First-principles data

According to r2SCAN, a neutral C vacancy in Ba2Li2CS (P-6m2) (24-atom cell, from the pure elements) has a defect formation energy of 0.18 eV. According to r2SCAN+rVV10, a sheet of Ge2SeTe (P21/m, #11) (1-layer slab) has an electron affinity of 3.33 eV. At the PBEsol level, a neutral Cd vacancy in HCdOCl (P63mc, #186) (32-atom simulation cell, with respect to the elemental phases) shows a defect formation energy of 5.75 eV. At the PBEsol level, a (001)-oriented GaNbSi2 surface (P21, #4) (15.0 Å thick film) shows a surface energy of 0.94 J/m2. According to MACE-MPA-0+D3(BJ) (machine-learned potential), Ag4Zn2Si2S7O (P1, #1) has a transverse speed of sound in a polycrystal of 1.798 km/s and an elastic Debye temperature of 224.7 K. According to HSE06@PBE, a (001)-oriented Ge surface (Cmcm, #63) (13.2 Å layer with hydrogen surface passivation) (remark: doubtful: the k-points may have missed a band edge, or a crossing of bands) has a computed band gap of 0.86 eV. At the r2SCAN level, Si-site Sn (site 2 of 2) in TaTi3Si4 (Pmmm, #47) (dopant: Sn, 6.25%) shows a density of states within about 0.4 eV of the Fermi level of 0.551 states/eV per atom. At the GLLB-SC level, MgZnSi2N4 (Pc, #7) shows a computed band gap of 5.31 eV. At the SevenNet-l3i5+D3(BJ) (machine-learned potential) level, WV2MoO10 (P-4) (remark: doubtful: it relaxed to a cell whose proportions differ from the given one's by over 8%) shows an elastic constant C44 of 32.15 GPa. At the r2SCAN+D3(BJ) level, Sn2GeSiO8 (P-1, #2) shows an energy of formation of -2.10 eV/atom. According to r2SCAN, a (100)-oriented Pb4S2SeTe surface (C2/m, #12) (7.0 Å thick film) has a surface energy of 0.59 J/m2. According to WC, a (100)-oriented In surface (I4/mmm, #139) (10.1 Å thick film) has a work function of 3.88 eV. As measured, In (I4/mmm) has a work function of 4.2 eV. At the PBE+D3(BJ) level, a sheet of TaSSe (P63mc, #186) (number of layers: 2) (remark: doubtful) shows a work function of 5.72 eV. At the LDA level, Sb-site Ge in In2AlAs2Sb (P3m1, #156) (1 of 4 replaced) shows a computed gap between filled and empty levels of 0.000 eV. At the PBEsol level, a (110)-oriented beta-SiC surface (9.3 Å layer with hydrogen surface passivation) shows a distance between the film's outermost nuclei other than H of 7.695 Å and a shortest distance between two atoms other than H of 1.871 Å. At the PBE level, a (100) film of Ta3Ga2 (thickness of about 10 Å, with substitution of the outermost Ga by Cd) shows a density of states within about 0.2 eV of the Fermi level of 0.785 states/eV per atom.